DFT results

formula  space group  case  functional  remark  result
an O vacancy holding one H in amorphous InGaZnO4 (cooled at 3 K/ps)  -  charge -1, with H bonded to Zn at 1.66 Å, Zn at 1.76 Å, and 2.66 Å from the nearest O  r²SCAN  a learned potential made the glass; this method's wavenumbers just missed their lab check  ω_max of H (harmonic) 1442 cm^-1; Bader charge of the hydrogen atom -0.45 e
hexagonal hafnium boride HfB2  P6/mmm, hexagonal  vacancy-mediated Ru diffusion, Hf-site substitutional–vacancy pair, vacancy also on the Hf site  optB86b-vdW on r2SCAN geometries  not checked against measurements; a lower path may be missing; activation energies built on it missed their lab check  barrier to migration parallel to the (001) plane 5.44 eV; peak energy of the highest impurity–vacancy exchange step, measured from the most strongly bound impurity–vacancy pair 4.06 eV
Rh  Fm-3m  free-standing 0.67 nm thick (110) film, 5 atomic layers, with 9.8 N atoms/nm² adsorbed in an ordered layer on the top face  RPBE on rescaled r2SCAN geometries  functionals differ widely on its moments  largest atomic moment, m_max 0.00 μB
amorphous oxide with a metal composition of In:Ga:Zn = 4:2:3  -  O atom (of those within 4 Å) whose 1s level changes most at an O vacancy (charge +2)  r2SCAN with half a core hole  such values missed their lab check; a learned potential made the glass; some sites aren't minima in HSE06; some sites include a lasting rearrangement of the glass  highest O K-edge XAS centroid among 16 sites (528–548 eV window, 1 eV broadening, aligned to the experimental peak of ZnO) 539.38 eV; site-to-site scatter of the normalized first moment of the O K-edge absorption spectrum (1σ, 16 sites) 0.46 eV; avg. O K-edge XAS ΔE_onset (16 sites, ref. same atom without defect) -0.08 eV; lowest value over 16 sites of the oxygen K-edge X-ray absorption onset shift, referenced to the same atom without the defect -0.92 eV; O K-edge absorption onset shift relative to the same atom without the defect, maximum over 16 sites 0.66 eV; 1σ dispersion of the change in onset position of the oxygen K absorption edge over 16 sites 0.44 eV
reaction dmap* → CH3N(CH3)CH2C(CH3)O* + H* on Ni(111)  -  dmap: 1-dimethylamino-2-propoxide  r2SCAN+rVV10//rev-vdW-DF2  the same calculation in rev-vdW-DF2 missed its lab check  activation energy from the adsorbed reactant 1.00 eV
SiO2/Si(001) (model 2)  -  regular Si-Si bond with added 2 H (charge 0; 1.3 Å into the Si from the interface; nearest its centre are Si at 0.7 Å, Si at 1.7 Å and O at 1.9 Å) in a stack  PBEsol on HSE06 geometries  atoms' shifts narrowly missed their lab check; one small model of the interface; atoms move off their sites; the named bond stays whole, and another breaks  defect-induced Si 2p core-level binding-energy shift without final-state effects, for an individual atom 5.2 Å from the defect centre -0.08 eV; defect-induced O 1s core-level binding-energy shift without final-state effects, for an individual atom 5.4 Å from the defect centre -0.02 eV
amorphous oxide with a metal composition of In:Ga:Zn = 2:1:3  -  In atom (bonded to 5 O at 2.07 to 2.20 Å) (the higher in coupling of 2 such), sample 2, generated by quenching, no defect introduced  LAK on r2SCAN geometries  such values missed their lab check, which had only other elements; a learned potential made the glass  indium-115 quadrupolar coupling C_Q 176 MHz
monoclinic ZrO2  -  Ru in an interstitial position, at the lowest point of the migration energy curve  HSE  a rival form or path lies close; not checked against measurements  relaxation volume of the defect with charge +1, electron chemical potential at the VBM 8.6 Å3; relaxation volume at charge +1, Fermi level at the bottom of the conduction band 8.1 Å3
Si0.5Ge0.5(100)-(2×1), with one H on each dimer atom  -  O atom (bonded to 2 Si of the surface) of reacted RuO4 (split into O3Ru (on Ge and Si) and O (on Si)), coverage 0.82 per nm²  r2SCAN on r2SCAN+rVV10 geometries  one random arrangement of the alloy; other products may be lower  ground-state partial charge on O from Bader analysis -1.65 e; net Bader charge of the core-ionized oxygen atom, core-hole charge included -0.98 e; screening electrons gained by the adsorbate with the core hole (Bader count, which overstates charge transfer) 0.30
amorphous indium-gallium oxide (1:5 In:Ga)  -  metal atom (of those within 4 Å) whose 1s level changes most at an O vacancy (charge +2)  LAK on r2SCAN geometries  such values missed their lab check; a learned potential made the glass; some sites include a lasting rearrangement of the glass  arithmetic mean of the unsigned ⁷¹Ga quadrupole couplings C_Q (eQV_zz/h) at 6 such gallium sites 22.5 MHz; minimum absolute ⁷¹Ga quadrupolar coupling constant C_Q among 6 sites where that atom is Ga 10.6 MHz; greatest absolute value of e²qQ/h (C_Q) for ⁷¹Ga among 6 such sites occupied by gallium 34.5 MHz; 1σ width of the distribution of ⁷¹Ga quadrupolar coupling magnitudes C_Q over 6 sites where that atom is gallium 8.2 MHz
α-GaN  -  complex of Si incorporated on the Ga sublattice and Cd incorporated on the Ga sublattice, net magnetization 1 μB (q = +1), 0 μB (q = 0)  HSE  such energies were too low in their lab check  vertical optical emission energy, conduction band to defect, charge +1 before capture 2.64 eV; vertical optical ionization energy, hole to the valence band, initial charge state +1 0.58 eV
free-standing (001) slab of polar orthorhombic (Pca21) HfO2 with 6 cation layers  -  Ps along c, 1 × (F⁻ on the + face, H⁺ on the − face) adsorbed per cell of area 26 Å²  one-shot HSE06 on r2SCAN+rVV10 orbitals and geometries  not checked against measurements; sensitive to the arrangement of H; the k-mesh can miss a band edge  ionization energy (IE) of the surface toward which the polarization points 7.10 eV; ionization energy of the negative polar surface 7.19 eV; electron affinity (positive polarization face) 2.01 eV; electron affinity χ of the negatively poled surface 2.10 eV; theoretical electronic band gap (counting any surface states) 5.1 eV
bare Ru(0001)  -  reaction Hf(NEtMe)4 → C12H31HfN4* + H* (by C-H scission; Hf(NEtMe)4 = tetrakis(ethylmethylamido)hafnium) at a full inhibitor layer of 3-hexyne (bound by hexyne → C6H9* + ½ H2; 3.2 per nm²), less one molecule per cell,, 1.57 nm² cell, gas at 10 Pa  transition-state theory on optB88-vdW//r2SCAN+rVV10  not checked against measurements; a product has no bond to the surface, and might desorb; an unconfirmed saddle; assumes that the H is carried off; with estimated vibrations  base-10 logarithm of the per-site net rate in s⁻¹ at 150 °C, assuming no competing reactions -6.3; base-10 logarithm of the per-site net rate in s⁻¹ at 250 °C, assuming no competing reactions -6.5; base-10 logarithm of the per-site net rate in s⁻¹ at 350 °C, assuming no competing reactions -6.5
H elimination from cyclo[CH2CH2CH2CHCH]* to give cyclo[CH2CH2CHCHCH]* + H* on the Si-terminated (011) face of IrSi (b < a < c)  -  -  RPBE//rev-vdW-DF2  not checked against measurements  reaction energy at infinite separation of the adsorbed species -0.03 eV
fluorosilicate glass (SiOF) with 7% F (modelled as Si36F8O68)  -  one H2O molecule, at one cell's lowest site, centred 2.64 Å from the nearest atom of the undisturbed glass, closest contact H to O 1.91 Å, at rest  r2SCAN+rVV10  the glass is a bond-switching model  7th highest harmonic eigenfrequency of the guest with the glass immobilised 210 cm^-1; 8th highest harmonic eigenfrequency of the guest with the glass immobilised 160 cm^-1; 9th highest harmonic eigenfrequency of the guest with the glass immobilised 80 cm^-1
amorphous Ga-Zn oxide (Ga:Zn = 1:5)  -  O atom (bonded to 1 Ga and 2 Zn; 2.78 Å from the defect) at an O vacancy holding two H (charge 0; as two H on metals; the missing O was bonded to 2 Ga and 1 Zn; nearest metals Ga at 1.7 Å, Zn at 1.9 Å, Ga at 2.9 Å, Zn at 3.4 Å and Zn at 3.6 Å)  r²SCAN  not checked against measurements; a learned potential made the glass; includes a lasting rearrangement of the glass; with the core hole its sign may differ  initial-state O 1s core-level shift (CLS) from the mean O binding energy in the defect-free film -0.58 eV; initial-state contribution to the O 1s binding energy shift, referenced to the same atom with no defect present -0.38 eV